Task: estimate the HSE result for MgZn2Ti2Nb2O12 (R-3).
Answer: optical dielectric constant 4.56, lowest Γ-point optical vibrational wavenumber 81 1/cm and highest Γ-point phonon frequency including LO–TO splitting 795 1/cm

Task: estimate the r²SCAN result for WO3 (P31m).
Answer: optical dielectric constant 4.74, lowest Γ-point optical vibrational wavenumber 78 1/cm and average polar-mode frequency ⟨ω⟩ 222 1/cm
When WO3 (P21/c) is measured, the electronic permittivity is 5 (300 K).